First-principles data

Q: What does r2SCAN give for ScGa3O6 (P21/m)?
A: The energy of formation is -2.52 eV/atom.

Task: estimate the r²SCAN+U result for triclinic Bi1 O4 W1 (P-1).
Answer: energy of formation -1.82 eV/atom

Q: What does r2SCAN give for orthorhombic Al2 Nb1 O5 (Pnnm)?
A: The energy of formation is -3.04 eV/atom.

Q: What does r2SCAN give for orthorhombic Hf1 La1 O5 Sc1 (Pnma)?
A: The energy of formation is -3.75 eV/atom.

Q: What does r2SCAN give for orthorhombic B6 Co1 Sc1 V1 (Pbam)?
A: The energy of formation is -0.70 eV/atom.

Q: What does r2SCAN give for orthorhombic magnesium metaborate (Pccn)?
A: The energy of formation is -2.74 eV/atom.

Task: estimate the r2SCAN result for BaCaSn2Sb4 (P21/m).
Answer: energy of formation -0.59 eV/atom

Q: What does PBEsol give for NaSr4LaTi4V2N12 (P4mm)?
A: The energy of formation is -1.33 eV/atom.

Task: estimate the r²SCAN+rVV10 result for rhombohedral Al3 O6 Rh1 (R3).
Answer: energy of formation -2.73 eV/atom

Q: What does r²SCAN+rVV10 give for triclinic Ni(NH2SO3)2·4H2O (P-1)?
A: The energy of formation is -1.03 eV/atom.

Task: estimate the r2SCAN result for orthorhombic Fe3 K1 O6 Sr1 (C222_1).
Answer: energy of formation -1.89 eV/atom

Q: What does HSE06 give for Na8MgIn6TiS16 (R-3m)?
A: The energy of formation is -1.08 eV/atom.

Q: What does r²SCAN+rVV10 give for triclinic Mg3 P4 W1 (P-1)?
A: The energy of formation is -0.57 eV/atom.

Task: estimate the r²SCAN+rVV10 result for orthorhombic antimony trisulfide (Pmmn) (spin-restricted).
Answer: energy of formation -0.25 eV/atom
Experiment gives Sb2S3 (Pnma) a formation enthalpy of -157.7 kJ/mol (298 K).

Task: estimate the r²SCAN+rVV10 result for orthorhombic Bi2 Ga1 Zr5 (Pnma).
Answer: energy of formation -0.55 eV/atom

Task: estimate the r2SCAN result for rhombohedral Ga1 Ni18 O38 (R-3).
Answer: energy of formation -0.90 eV/atom

Q: What does revTPSS give for Sm5Co7BH9 (P4/nmm)?
A: The energy of formation is -0.48 eV/atom.

Task: estimate the r²SCAN+rVV10 result for monoclinic Ge2 Mo1 O7 (P2_1).
Answer: energy of formation -1.93 eV/atom

Task: estimate the r²SCAN+rVV10 result for triclinic S7 Ti1 W1 Zr1 (P1).
Answer: energy of formation -1.26 eV/atom

Task: estimate the r2SCAN result for monoclinic Mg3 O5 Zr1 (P2_1/c).
Answer: energy of formation -3.19 eV/atom

Task: estimate the r2SCAN result for monoclinic Al2 O5 Si1 (C2/m).
Answer: energy of formation -3.05 eV/atom
Measurements on Al2 O5 Si1 (phase not stated) find a formation enthalpy of -619.5 kcal/mol (298 K).

Task: estimate the r2SCAN result for ZnTaN2 (Pmma).
Answer: energy of formation -0.74 eV/atom

Q: What does r²SCAN+U+rVV10 give for rhombohedral copper(III) fluoride (R-3c)?
A: The energy of formation is -1.58 eV/atom.

Task: estimate the r2SCAN result for triclinic Ag9 Bi20 Cr1 Cs40 Na10 (P-1).
Answer: energy of formation -0.46 eV/atom

Task: estimate the r²SCAN+U result for cubic Cu3 La1 Li2 O12 Ru2 (Pn-3).
Answer: energy of formation -1.52 eV/atom

Q: What does r2SCAN give for WRe3N (P63mc)?
A: The energy of formation is -0.12 eV/atom.

Q: What does r²SCAN+U+rVV10 give for Mn2SnSiO6 (P21/c)?
A: The energy of formation is -2.31 eV/atom.

Q: What does r2SCAN give for tetragonal Ag2 Cr5 V3 (P4/mmm)?
A: The energy of formation is 0.21 eV/atom.

Q: What does r2SCAN give for monoclinic Ca3 La2 N4 (C2/m)?
A: The energy of formation is -1.16 eV/atom.

Task: estimate the r²SCAN+rVV10 result for trigonal Bi1 Cd2 Ge1 Na1 Sr1 (P-3m1).
Answer: energy of formation -0.46 eV/atom

Q: What does SCAN give for rock-salt BaS (Fm-3m)?
A: The energy of formation is -2.44 eV/atom.
Experiment gives BaS (Fm-3m) a formation enthalpy of -460 kJ/mol, or -2.384 eV/atom (298 K).

Q: What does r²SCAN+rVV10 give for orthorhombic O6 Sb1 Sc1 Ti1 (Pna2_1)?
A: The energy of formation is -2.87 eV/atom.